Simulation summary

## wurtzite AlN (space group No. 186), C on the N site complexed with C on the N site, charge -1, spin 1/2, about Cs symmetry, nucleus: N with 4 Al at 1.88 to 1.92 Å, 3.08 Å from the atom with the most spin, mean of 2 alike
HSE06 results
isotropic ¹⁴N hyperfine coupling a: 3.73 MHz
axial ¹⁴N hyperfine coupling b (A∥ = a + 2b): 1.28 MHz
quadrupole coupling eQVzz/h of ¹⁴N: -0.06 MHz
net spin on the atom (in its Voronoi cell): 0.023 electrons
net s spin on the atom (in its PAW sphere): 0.002 electrons
net p spin on the atom (in its PAW sphere): 0.016 electrons